Simulation summary

Heusler TiFe2Sn, Ga_{Sn} defect, 1 in 8 / PBEsol / a 5.933 angstrom / average of the 8 shortest interatomic distances from the doping site 2.519 angstrom / relative change in volume per atom -1.297 %
HfMoC in P3m1, O_{C} defect, 1 in 9 / PBE / a 3.144 angstrom / cell length c 4.972 angstrom / average of the 6 shortest interatomic distances from the doping site 2.253 angstrom / relative change in volume per atom -0.033 %
NbWTi2O8 in Pm, F_{O} defect (site 7 of 8), 6.25% F / PBEsol / a 4.755 angstrom / length of lattice vector b 2.906 angstrom / cell length c 9.536 angstrom / average of the 3 shortest interatomic distances from the doping site 2.132 angstrom / relative change in volume per atom 0.828 %
Zr2CN in C2/m / PBE / a 10.92 angstrom / length of lattice vector b 3.294 angstrom / cell length c 5.698 angstrom / volumetric mass density 6.862 g/cm³ / average nearest-neighbor distance 2.312 angstrom / β (conventional cell) 100.0 degrees
CdMgSSe in Pmm2, N_{S} defect, 1 in 8 / r2SCAN / a 4.081 angstrom / length of lattice vector b 4.159 angstrom / cell length c 5.867 angstrom / average of the 4 shortest interatomic distances from the doping site 2.099 angstrom / relative change in volume per atom -3.113 %
In2AlSb3 in P3m1 / PBE / a 4.598 angstrom / cell length c 11.26 angstrom
HfTi3Si4 in Pm / r2SCAN / a 5.059 angstrom / length of lattice vector b 3.666 angstrom / cell length c 6.614 angstrom / β (conventional cell) 90.50 degrees
ScAl3N4 in Cm, Mg_{Sc} defect (site 2 of 2), 1 in 4 / PBE / a 21.16 angstrom / length of lattice vector b 3.213 angstrom / cell length c 5.606 angstrom / average of the 4 shortest interatomic distances from the doping site 2.055 angstrom / relative change in volume per atom -0.629 %
Ge7Si in Cmm2 / PBEsol / a 7.963 angstrom / length of lattice vector b 13.13 angstrom / cell length c 6.895 angstrom
Ga4Al2N3P3 in P3m1, Ge_{P} defect (site 1 of 3), 1 in 9 / PBE / a 3.509 angstrom / cell length c 17.67 angstrom / average of the 4 shortest interatomic distances from the doping site 2.350 angstrom / relative change in volume per atom 0.328 %
OsPtO4 in Cmmm / PBE / a 6.433 angstrom / length of lattice vector b 6.442 angstrom / cell length c 3.246 angstrom
In2PSb in Pmm2, Te_{Sb} defect (site 1 of 4), 25% Te / PBE / a 4.493 angstrom / length of lattice vector b 4.499 angstrom / cell length c 25.24 angstrom / average of the 4 shortest interatomic distances from the doping site 2.959 angstrom / relative change in volume per atom 2.070 %